Simulation summary

With r²SCAN-D4/SMD//B3LYP-D4 with 12 explicit outer waters, we obtain for the aqueous-phase conversion of [Ge(OH)5]⁻ to [Ge(C6H5O3)(OH)4]⁻ by C6H6O3 with release of H2O (ligand, in any protonation state: maltolate) (remark: not checked against measurements, and ωB97M-V/SMD's mean absolute error on binding constants is 2.5 log units) a log K at 25 °C of 9.2.

Calculations on Ge migration by the vacancy mechanism in cubic BAs [F-43m] (path: the lowest for long-range travel, on B's site, paired with a vacancy of B, charge -2) with DFT-r2SCAN (remark: not checked against measurements) yield a lowest eigenvalue of the saddle-point elastic dipole tensor relative to the orientation-averaged ground state (positive for lattice expansion) of -3.5 eV, an intermediate principal value of the saddle-point elastic dipole tensor relative to the orientation-averaged ground state (positive = expansive) of 1.5 eV and a max. principal value of the migration dipole tensor, transition state minus orientational average of the ground state (> 0 for expansion) of 10.0 eV.

Calculations on the etch step (*Ge)(*GeH)Ge(OH)2 + H2O(g) → (*Ge)Ge(OH)3 + *GeH2 (H2O breaking the Ge-Ge chain bond; once the site has reacted with 1 H2O) on H/Ge(110) at a coverage of one H on every top-layer Ge atom (computational cell spanning 1.36 nm² in the surface plane) with transition-state theory on r²SCAN+rVV10 (remark: this method missed its lab check on barriers) yield a log10 of the forward rate per vacant site (s⁻¹) from the gas at a reactant partial pressure of 1 Torr and 25 °C of -16.7, a log10 of the forward rate per vacant site (s⁻¹) from the gas at a reactant partial pressure of 1 Torr and 250 °C of -8.6, a log10 of the forward rate per vacant site (s⁻¹) from the gas at a reactant partial pressure of 1 Torr and 600 °C of -4.2, a log10 of the rate constant in s⁻¹ for reaction from the adsorbed state at 25 °C of -13.6, a log10 of the rate constant in s⁻¹ for reaction from the adsorbed state at 250 °C of -2.6 and a log10 of the rate constant in s⁻¹ for reaction from the adsorbed state at 600 °C of 3.4.

With rev-vdW-DF2, we obtain for the elementary step Al(CH3)2Cl* + RuF5* → Al(CH3)2ClF* + RuF4* on Al/Ru-terminated RuAl(110) (remark: this method missed its lab check; the path may rise further; only an estimate, as no saddle converged; further bonds break past the saddle) an energy barrier measured from the isolated adsorbed reactants of 0.25 eV.